r2SCAN predicts that cubic Rb2KCrH6 in Fm-3m has a H 1s orbital occupancy per atom of 1.4 and a barycentre of the filled part of the H 1s band referenced to the valence band edge Ev of -1.54 eV.

r2SCAN predicts that Sc10In3Sb3 in P-62m has a Sb 5s orbital occupancy per atom of 1.5, an occupied Sb 5s band centre relative to EF of -10.17 eV, a Sb 5p orbital occupancy per atom of 3.9 and an occupied Sb 5p band centre relative to EF of -3.37 eV.